According to PBE+U, AgCoGd4O8 in #65 has an E_form of -2.7 eV/atom.
At the vdW-DF-cx level, AgF6K2Pd in #225 shows an E_form of -2.1 eV/atom.
At the SevenNet-l3i5 (machine-learned potential) level, Nb3O8Zr in #65 shows an E_form of -2.5 eV/atom.
According to PBE+SOC, PbS2Sb in #194 (remark: doubtful: it includes the strain energy of another functional's geometry) has an E_form of 0.0 eV/atom.
According to PET-OMat-S (machine-learned potential), TaNbN2 in P3m1 has an E_form of -0.8 eV/atom.
At the DFT (PBE) level, Ge2NiPt3Si2 in #6 shows an E_form of -0.5 eV/atom.
According to PET-OMat-S (machine-learned potential), TaVCN in P4/mmm has an E_form of -0.8 eV/atom.
According to r2SCAN meta-GGA, Al2NiPtRu in #107 (remark: doubtful: it includes the strain energy of another functional's geometry) has an E_form of -0.3 eV/atom.